First-principles data

r2SCAN meta-GGA gives Nb$_{4}$VCrC$_{2}$N$_{4}$ (Cm, #8) (biaxially strained by +1.5% in the (100) plane) a d$_{max}$ from Cr to its first coordination shell of 2.188 angstrom and an out-of-plane strain ε$_{⊥}$ for the (100) orientation of -0.933 %.

r2SCAN meta-GGA gives NbCrCo (Imma, #74) (at a pressure of 12 GPa) a d$_{max}$ from Cr to its first coordination shell of 2.368 angstrom and a ΔV/V of -4.338 %.